Simulation summary

r2SCAN gives CaAl3Ge (space group I4mm) a mass density of 3.13 g/cm³, an E_hull (compound itself excluded from the hull) of 90 meV per atom, an energy of cohesion of 3.61 eV atom⁻¹ and an electronic DOS g(EF) of 0.47 per eV per atom.
r2SCAN+rVV10 predicts that Ca2ReO5(CN) (space group Pm) has a net spin moment of 0.00 μ_B/atom.
r2SCAN gives ThOs₂Si₂ (space group I4/mmm) a plasma energy ħω_p (r2SCAN) of 4.30 eV, an electrical resistivity of a square nanowire 8 nm wide at 300 K (r2SCAN) of 23.0 uOhm cm, a Ziman resistivity ρe-ph at T = 77 K (r²SCAN) of 3.85 uOhm cm, a temperature coefficient of resistivity (TCR) due to electron-phonon scattering at 300 K, calculated with r2SCAN of 0.368 % per K, a τ_Drude (300 K, r2SCAN) of 11.7 fs and a ratio of the resistivity along the least conductive direction to that along the most conductive of 2.41.
r2SCAN gives SrPbS2 (space group R-3m) a formation energy per atom of -1.56 eV atom⁻¹.
r2SCAN predicts that Si₃P₂ (space group P3m1) has a maximum eigenvalue of the hole effective-mass tensor of 1.38 m_0, a VB1–VB2 splitting at the VBM of 0.06 eV, a closest approach in energy of the next band to the lowest conduction band in the vicinity of the CBM of 0.05 eV, a smallest energy separation to the next band among states near the valence band maximum of 0.00 eV, a splitting between the spin-up and spin-down conduction band minima of 0.00 eV and an energy separation between the VBM and the opposite-spin valence band edge of 0.00 eV.
HSE06 predicts that LaCdAsO (space group P4/nmm) has a calculated band gap of 1.84 eV.
r2SCAN+rVV10 gives InOI (indium oxide iodide) (space group Pmmn) an atomic volume of 24.1 Å^3/atom.
r2SCAN gives LaAu (space group Cmcm) an atomic volume of 27.7 Å^3/atom.
r2SCAN+rVV10 gives NbS2I2 (space group P-1) a maximum eigenvalue of the hole effective-mass tensor of 4.97 m_0, a VB1–VB2 splitting at the VBM of 0.61 eV, a closest approach in energy of the next band to the lowest conduction band in the vicinity of the CBM of 0.46 eV, a smallest energy separation to the next band among states near the valence band maximum of 0.51 eV and a mean in-plane effective mass of holes mh* of 2.61 m_0.
HSE06 predicts that Na3CrO3F3 (space group R3) has a calculated Eg^dir of 4.19 eV.
r2SCAN predicts that PbCl₂ (lead dichloride) (space group Fm3̄m) has a mass density of 5.37 g/cm³, an E_hull (compound itself excluded from the hull) of 19 meV per atom and an energy of cohesion of 3.18 eV atom⁻¹. Experiment gives PbCl2 (Pnma) a cohesive energy of 797.8 kJ/mol (298 K). Experiment gives PbCl2 (cotunnite, Pnma) a density of 5.8 g/cm³ (specific gravity).
r2SCAN gives TiB (space group Cmcm) a bulk resistivity at room temperature of 14.9 uOhm cm. When TiB (rhombic, Pnma) is measured, the resistivity is 40 μΩ cm.